crystal	space group	case	method	remark	theoretical E_gap [eV]
cubic NiRu	Pm-3m, No. 221	on the lattice of NiCu	r²SCAN+SOC	-	0.00
tetragonal Sc5InN6	P4/mmm, No. 123	-2% biaxial strain in the (001) plane	HSEsol	-	1.04
triclinic CH3N3O2S	P-1, No. 2	-	r²SCAN+D3(BJ)-ATM	-	4.52
tetragonal LaAu4Cd3	P4/mmm, No. 123	on the lattice of LaAu4Al3	r²SCAN	-	0.00
NaYAg2Cl6	R3	at 6 GPa	r²SCAN	-	3.49
trigonal KCdBiBr6	P312, No. 149	-	DFT-LDA	-	3.21
tetragonal Ga3BiTe2	I4/mmm, No. 139	-	vdW-DF3-opt1	-	0.00
triclinic C10H6Br2AgI4N2	P-1, No. 2	-	r²SCAN+D3(BJ)	doubtful: a missing or small moment may come from starting with too little spin, or none	0.00
triclinic FeCoCl3I	P1, No. 1	on the lattice of CuCoCl3I	GGA-PBEsol	-	0.00
orthorhombic Pt5PdCo6	Immm, No. 71	+2.4% biaxial strain in the (001) plane	GGA-PBEsol	-	0.00
hexagonal V2MoTe6	P-6m2, No. 187	-	TASK	doubtful: the gap is so narrow that the bands may be crossed or inverted	0.07
hexagonal Ti4InP3	P63/mmc, No. 194	-	HSE	-	0.00